{"formula": "CdTe/Zn0.1875Cd0.8125Te on CdTe(001)", "xc": "HSE06 with spin–orbit coupling", "CBM of Zn₀.₁₈₇₅Cd₀.₈₁₂₅Te relative to CdTe [eV]": 0.050, "VBM of CdTe relative to Zn₀.₁₈₇₅Cd₀.₈₁₂₅Te [eV]": -0.032, "theoretical E_g(CdTe) [eV]": 1.266, "theoretical E_g(Zn₀.₁₈₇₅Cd₀.₈₁₂₅Te) [eV]": 1.285}